{"compound": "Se6Si2SnZr", "space_group": "C2, #5", "method": "r²SCAN+rVV10", "bulk modulus B [GPa]": 30}
{"compound": "CaTi2O4-type magnesium chromite", "method": "r²SCAN+U", "enthalpy of formation [eV per atom]": -2.52, "observed": "MgCr2O4 (spinel, Fd-3m): formation enthalpy -1771.1 kJ/mol (298 K)"}
{"compound": "calcium metagermanate", "space_group": "R-3, #148", "method": "r2SCAN meta-GGA", "net spin moment [Bohr magnetons per atom]": 0.00}
{"compound": "cobalt digermanide", "space_group": "Fm-3m, #225", "method": "r2SCAN meta-GGA", "net transport spin polarization along the majority-spin direction [%]": 0.00, "minimum directional plasma frequency [eV]": 5.73, "maximum directional plasma frequency ω_p,max [eV]": 5.73, "ρ × λ [10⁻¹⁶ Ω m²]": 10.1, "(ρλ)_min (best transport axis) [10⁻¹⁶ Ω m²]": 10.1, "resistivity–mean free path product along the least favorable axis [10⁻¹⁶ Ω m²]": 10.1}
{"compound": "ordered Ga0.875Al0.125Sb0.5As0.5(001) surface", "space_group": "Pm, #6", "method": "r²SCAN+rVV10", "surface formation energy [J m⁻²]": 0.71}
{"compound": "ordered CaTa0.5Nb0.5N2", "space_group": "P2/m, #10", "method": "r2SCAN meta-GGA", "shear modulus of elasticity [GPa]": 153, "modulus of elasticity [GPa]": 368}
{"compound": "I3Li2", "space_group": "C2/m, #12", "method": "r²SCAN+D4", "static dielectric constant κ": 22.9}
{"compound": "Ag2BiNi3O8", "space_group": "P4332, #212", "method": "r²SCAN+U", "net spin moment [Bohr magnetons per atom]": 0.21}
{"compound": "FeNi6Cu", "space_group": "Fm-3m", "method": "r2SCAN meta-GGA", "highest magnetic moment on any atom [Bohr magnetons]": 3.12, "saturation magnetisation μ_0M_s [T]": 0.92, "magnitude of the spin polarisation of the Fermi-level density of states [%]": 57, "lowest energy among non-FM spin configurations, referenced to FM [meV per magnetic atom]": 66}
{"compound": "Cd3InKTe5", "space_group": "P213, #198", "method": "HSE06 hybrid DFT", "net spin moment [Bohr magnetons per atom]": 0.00}
{"compound": "As6Pd20Pm3", "space_group": "Fm-3m, #225", "method": "a learned potential, Reuss's bound at 300 K, on a structure that the potential relaxed and DFT didn't", "Reuss-averaged bulk modulus B_R at 300 K (ML potential) [GPa]": 149.3}
{"compound": "Al4Si4C7", "space_group": "R-3m", "system": "temperature: 300", "method": "r2SCAN meta-GGA", "max. principal κ_L (300 K, BTE, r2SCAN) [W/mK]": 83.82, "mean κ_lat at 300 K with no phonon–isotope scattering (r2SCAN phonon BTE) [W/mK]": 72.32, "four-phonon (4ph) share of scattering among the phonons responsible for heat transport at 300 K from the Peierls–Boltzmann equation in r2SCAN [%]": 4.1, "MFP below which phonons contribute 50% of κ_lat at 300 K (r²SCAN, BTE) [nm]": 113.5, "lattice thermal conductivity κ_a at 300 K from r2SCAN BTE calculations [W/mK]": 83.82, "lattice thermal conductivity along the b axis at 300 K (BTE, r2SCAN) [W/mK]": 83.82}
{"compound": "MgIn", "space_group": "Fd-3m", "method": "r2SCAN meta-GGA", "net spin moment [Bohr magnetons per atom]": 0.00}
{"compound": "alpha-GeSe", "space_group": "Pnma", "method": "optB86b-vdW", "theoretical density [g/cc]": 5.32, "formation energy with respect to competing phases [meV per atom]": 16, "observed": "density 5.6 g/cm³"}
{"compound": "Ti2WZn", "space_group": "Fm-3m, #225", "method": "r2SCAN meta-GGA", "average volume per atom [Å3/atom]": 15.5}
{"compound": "B2O3", "space_group": "Aea2", "system": "(100) surface", "method": "r2SCAN meta-GGA", "surface formation energy [J m⁻²]": 0.59, "observed": "B2O3 (phase not stated): mean surface energy 0.096 J/m² (solid)"}
{"compound": "As3Cd3GeHg3RbS12", "space_group": "R3, #146", "method": "r2SCAN meta-GGA", "average volume per atom [Å3/atom]": 26.2}
{"compound": "Bi2Pb3Te6", "space_group": "Cmcm, #63", "method": "HSE06 hybrid DFT", "remark": "without spin-orbit coupling", "calculated bandgap [eV]": 0.79}
{"compound": "AsNaS2Sc2", "space_group": "R-3m, #166", "system": "start: r²SCAN, carriers: electrons", "method": "G₀W₀@r²SCAN, with spin-orbit coupling where it matters, at 300 K", "m*_DOS (electrons, G0W0) [m_e]": 1.86}
{"compound": "ordered HfTe0.5Se1.5", "space_group": "Pm, #6", "method": "r2SCAN meta-GGA", "theoretical density [g/cc]": 7.05, "formation energy with respect to competing phases [meV per atom]": 7}
{"compound": "Al3Li2O6Pt", "space_group": "P63/mmc, #194", "method": "r2SCAN meta-GGA", "theoretical density [g/cc]": 6.08, "formation energy with respect to competing phases [meV per atom]": 10, "atomisation energy per atom [eV per atom]": 5.77, "total DOS at the Fermi energy [per eV per atom]": 0.04}
{"compound": "NiO4Pd3", "space_group": "Fmmm, #69", "method": "r²SCAN+U", "net spin moment [Bohr magnetons per atom]": 0.00}
{"compound": "BaIr2LaSi6", "space_group": "P4mm, #99", "method": "SCAN", "average volume per atom [Å3/atom]": 18.4}
{"compound": "LuMn4Be10SiAs9", "space_group": "Cm", "method": "r2SCAN meta-GGA", "average volume per atom [Å3/atom]": 15.8}